At the r²SCAN level, SrMnN₂ (P2₁/c, No. 14) shows a density of 4.81 g/cm³, an energy above competing phases of 32 meV/atom, a cohesive energy of 4.46 eV/atom and a states at Fermi level of 0.12 per eV per atom.